formula, system, method, remark, dissociation energy D_0 [eV]
the gas-phase dissociation EtOH⁺ → CH2CH2OH + H⁺, parent molecule: ethanol, ωB97M-V//ωB97X-D3(BJ), not checked against measurements, 7.59
removal of a neutral PF3 fragment from Co(CO)(NO)(PF3)⁺ in vacuum to leave Co(CO)(NO)⁺, -, ωB97M-V//ωB97X-D3(BJ), not checked against measurements; spin-contaminated, 1.02
Mo(O)H⁻ formation by gas-phase elimination of atomic H from Mo(O)H2⁻, -, ωB97M-V//ωB97X-D3(BJ), not checked against measurements; a ground state's spin is unsure, 3.20
gas-phase dissociation CF3CF=CHF⁻ → CHFCFCF2 + F⁻, "parent molecule: (Z)-1,2,3,3,3-pentafluoropropene", ωB97M-V//ωB97X-D3(BJ), not checked against measurements; the ion is twisted about the double bond; the ion is at best metastable, 1.66
gas-phase dissociation ZnH(SiMe3)⁺ → ZnH⁺ + SiMe3, -, ωB97M-V//ωB97X-D3(BJ), not checked against measurements, 2.76
gas-phase dissociation Me2NNH2⁺ → NMe2⁺ + NH2, "parent molecule: 1,1-dimethylhydrazine", ωB97M-V//ωB97X-D3(BJ), "not checked against measurements; a ground state's spin is unsure; the ion is taken intact, though it has a lower isomer", 4.24
gas-phase dissociation GeH2(OMe)2⁻ → GeH(OMe)2⁻ + H, -, ωB97M-V//ωB97X-D3(BJ), not checked against measurements; the ion is at best metastable, 0.92
gas-phase dissociation SnH3Ph⁺ → SnH2Ph + H⁺, -, ωB97M-V//ωB97X-D3(BJ), not checked against measurements, 7.80
gas-phase dissociation GaMe2F⁻ → GaMeF⁻ + CH3, -, ωB97M-V//ωB97X-D3(BJ), not checked against measurements, 1.71
the gas-phase dissociation CoS2⁺ (rearranged) → CoS + S⁺, -, ωB97M-V//ωB97X-D3(BJ), not checked against measurements; a ground state's spin is unsure, 6.08
the gas-phase dissociation WF5⁺ → WF4⁺ + F, -, ωB97M-V//ωB97X-D3(BJ), not checked against measurements, 4.47
gas-phase dissociation InCl2(OPh)⁻ → InCl2⁻ + OPh, -, ωB97M-V//ωB97X-D3(BJ), not checked against measurements, 1.40